Within r2SCAN+rVV10, WPt3S8 (space group #12) is found to have a mean W-site bond distance (CN = 6) of 2.417 angstrom.
Within r2SCAN+rVV10, WPtS3Se (space group #6) is found to have a mean W-site bond distance (CN = 6) of 2.445 angstrom.
HfZrTiWS8 (space group #10) was studied in r2SCAN+rVV10, where its mean W-site bond distance (CN = 6) equals 2.451 angstrom.
Within DFT (r2SCAN), ordered Hf0.5Zr0.5WCN (space group #12) is found to have a mean W-site bond distance (CN = 6) of 2.204 angstrom.
ordered Hf0.5Zr0.5WSeTe3 (space group #6) was studied in rev-vdW-DF2, where its mean W-site bond distance (CN = 6) equals 2.718 angstrom.
Within r2SCAN+D3(BJ), ZrWSnS6 (space group #8) is found to have a mean W-site bond distance (CN = 6) of 2.431 angstrom.
Zr2WTe6 (space group C2/m) was studied in rev-vdW-DF2, where its mean W-site bond distance (CN = 6) equals 2.797 angstrom.
Within DFT (r2SCAN), Mg2ScWO6 (space group C2/m) is found to have a mean W-site bond distance (CN = 6) of 1.968 angstrom.
Within r2SCAN+D3(BJ), SnWS3Se (space group #12) is found to have a mean W-site bond distance (CN = 6) of 2.457 angstrom.
Within rVV10, PtWSe4 (space group #12) is found to have a mean W-site bond distance (CN = 6) of 2.584 angstrom.
Within DFT (PBEsol), WMo2O8 (space group #12) is found to have a mean W-site bond distance (CN = 6) of 1.933 angstrom.
Within DFT (PBEsol), SnWS4 (space group Pmma) is found to have a mean W-site bond distance (CN = 6) of 2.393 angstrom.